compound	space group	case	theory	remark	electron affinity χ [eV]	observed
WMoO6	No. 26	two-dimensional crystal, 2 layers thick	DFT-PBE	doubtful	8.27	-
Ga2TeSe	No. 156	two-dimensional crystal, thickness 1 layer	PBE+D3(BJ)	doubtful	3.80	-
ZrSiC2	No. 186	(10-10) facet, 14.3 Å thick layer	HSE06@PBE	-	2.80	-
Na3PS4	No. 217	(001) facet, 17.3 Å thick layer	DFT (LDA)	-	3.66	-
In2Ga2Te3Se	-	two-dimensional crystal	DFT (LDA)	doubtful	4.08	-
α-cristobalite SiO2	No. 92	(001) facet, 6.9 Å thick layer	DFT-PBE	-	4.16	SiO2 (amorphous): electron affinity 0.9 eV (298 K)
Li2SiO3	No. 36	(110) facet, 9.2 Å thick layer	HSE06@PBE	-	2.00	-
corundum-type Ga2O3	-	(0001) facet, 4.5 Å thick layer	PBE+D3	-	3.80	Ga2O3 (β): electron affinity 4 eV (bulk)
MgBeO2	No. 156	(11-20) facet, 10.5 Å thick layer	DFT-PBE	-	1.77	-
HfO2	Pbca	(001) surface, 15.3 Å film	DFT-PBE	-	3.54	HfO2 (phase not stated): electron affinity 2.5 eV
InGa5As6	No. 8	(010) facet, 6.1 Å thick layer	DFT-PBEsol	-	4.87	-
Li2Ag2Cl3Br	R3m	(11-20) surface, 7.6 Å film	DFT-PBEsol	-	3.55	-